Calculated properties

We ran r²SCAN on Ta4V3 (P6/mmm) and found that its volumetric mass density is 12.87 g/cm³, its energy above the convex hull of competing phases is 44 meV atom⁻¹, its atomization energy per atom is 6.59 eV/atom and its density of states at the Fermi energy is 1.01 per eV per atom.